crystal	symmetry	system	theory	remark	a_iso(⁹¹Zr) [MHz]
ordered Hf₀.₅Zr₀.₅O₂	Pc	complex of the oxygen vacancy and lanthanum incorporated on the hafnium sublattice, polar orthorhombic phase, Hf and Zr in alternate (001) planes, charge +2, spin 1/2, on the O site with 2 Hf and 1 Zr at a mean 2.11 Å, about C1 symmetry, nucleus: Zr with 7 O at 2.05 to 2.23 Å, 3.16 Å from the atom with the most spin	HSE06	the defect's images may have set the spin's place; the isotropic part is numerically unsure by about 3 MHz; the isotropic part lacks core polarization	3.58